Simulation summary

BEEF-vdW on rev-vdW-DF2 geometries predicts that an ordered monolayer of the phosphonic acid C12H27O3P (R-PO(OH)2 → RPO3H* + H*, R = dodecyl, H* on a surface anion) on bare anatase TiO2(101) (2.58 molecules per nm², 1 per cell) (remark: this kind of calculation missed its lab check; such changes were mostly too negative) has a surface-dipole contribution to the work function change on coating (vacuum-level step, no band bending) of -1.30 eV.